Simulation summary

When the (111) surface of AgMg2InSe4 (Cm) is calculated with r2SCAN+rVV10, the surface energy σ is 0.56 J m-2.

We ran a learned potential (on structures that it relaxed and DFT didn't) on LaHf2N3 (#164) (ion: N, by: vacancy, directions: 1) and found that its activation energy for nitrogen migration by the vacancy mechanism along the most favourable path, from a machine-learned interatomic potential is 3.43 eV.